[N12] La2Y3GaSe4 (Cm): electronic density of states near the Fermi level (within about 0.4 eV) = 0.468 states/eV per atom
[r2SCAN] Sc2Ti2Ni8Al3Ga (Cm): electronic density of states near the Fermi level (within about 0.4 eV) = 0.683 states/eV per atom, energy of mixing ΔE_mix (reference states: ScTiNi4Al2 and ScTiNi4Ga2, both in space group P-6m2) = -0.416 meV/atom
[optB88-vdW] Nb4Mo3Cr (P4/mmm), vanadium incorporated on the Nb sublattice (8-fold site), on 1 of 16 sublattice sites: electronic density of states near the Fermi level (within about 0.4 eV) = 0.800 states/eV per atom
[r²SCAN+SOC] Y2NiPd7P4 (C2/m), well-separated dopants: electronic density of states near the Fermi level (within about 0.4 eV) = 0.396 states/eV per atom
[r2SCAN] CrFePd6 (P4/mmm): electronic density of states near the Fermi level (within about 0.4 eV) = 1.032 states/eV per atom, spin polarisation of the electronic states near the Fermi level = 16.15 %, maximum site-projected spin moment = 3.532 μB
[HSE06] Cu4Al3 (R-3): electronic density of states near the Fermi level (within about 0.4 eV) = 0.135 states/eV per atom
[HSEsol] Ca2Cu3O5 (Cmmm), Ba(Ca) defect, on 1 of 8 sublattice sites: electronic density of states near the Fermi level (within about 0.4 eV) = 0.199 states/eV per atom
[BEEF-vdW] ordered Sr0.75Ca0.25Zn (P4/mmm): electronic density of states near the Fermi level (within about 0.4 eV) = 0.714 states/eV per atom
[HSE06] Zr2Cr3Si (P63/mmc): electronic density of states near the Fermi level (within about 0.4 eV) = 0.681 states/eV per atom
[PBEsol] HfMn6Ge6 (P6/mmm), neutral Mn-on-Ge antisite (site 1 of 3), 39-atom cell (remark: doubtful): electronic density of states near the Fermi level (within about 0.4 eV) = 0.647 states/eV per atom, spin polarisation of the electronic states near the Fermi level = 16.61 %, net spin magnetisation per cell = 29.76 μB, maximum site-projected spin moment = 2.607 μB
[GAM] V2Mn4GeSi (P4/mmm) (remark: doubtful): electronic density of states near the Fermi level (within about 0.4 eV) = 0.610 states/eV per atom, spin polarisation of the electronic states near the Fermi level = -70.68 %, maximum site-projected spin moment = 0.854 μB
[HSE06] MgLa3Bi5 (P6_3/mcm), Pb(Bi) defect (8-fold site), on 1 of 20 sublattice sites: electronic density of states near the Fermi level (within about 0.4 eV) = 0.461 states/eV per atom
[r2SCAN] PdAu5In2 (Pbam), Zn(In) defect, 12.5% Zn substitution: electronic density of states near the Fermi level (within about 0.4 eV) = 0.331 states/eV per atom
[MS-B86bl] La2Rh3Al (R-3m), neutral Rh-on-La antisite, 24-atom cell: electronic density of states near the Fermi level (within about 0.4 eV) = 0.505 states/eV per atom
[vdW-DF2] TiNi3Si8 (R-3m), Ge(Si) defect (site 1 of 4), 4.17% Ge substitution: electronic density of states near the Fermi level (within about 0.4 eV) = 0.457 states/eV per atom
[SG4] Ni2AuSe3 (P-3m1): electronic density of states near the Fermi level (within about 0.4 eV) = 0.413 states/eV per atom
[SCAN] Hf3Ir2CuAl3 (P31m): electronic density of states near the Fermi level (within about 0.4 eV) = 0.352 states/eV per atom
[LDA] TiHf2PtSe8 (P2/m): electronic density of states near the Fermi level (within about 0.4 eV) = 0.270 states/eV per atom
[HISS] MgY2Ga2 (P4/mbm): electronic density of states near the Fermi level (within about 0.4 eV) = 0.535 states/eV per atom
[r2SCAN] HfTaSnS6 (P3m1), I substituting for S (site 3 of 6), 1 in 24: electronic density of states near the Fermi level (within about 0.4 eV) = 0.321 states/eV per atom
[r²SCAN+D3(BJ)] Ta3NbV2C6 (P3m1), Vac(C)^{×} defect (site 1 of 6), 48-atom supercell: electronic density of states near the Fermi level (within about 0.4 eV) = 0.390 states/eV per atom
[r2SCAN] La3Y5Ge3Se5 (Cm): electronic density of states near the Fermi level (within about 0.4 eV) = 0.275 states/eV per atom
[PBEsol] Y8BiTe4Se3 (R-3m), Br substituting for Se, 1 in 6: electronic density of states near the Fermi level (within about 0.4 eV) = 0.470 states/eV per atom
[PBEsol] Sc4Ga3Si (Pmm2), Ge(Si) defect, on 1 of 4 sublattice sites: electronic density of states near the Fermi level (within about 0.4 eV) = 0.740 states/eV per atom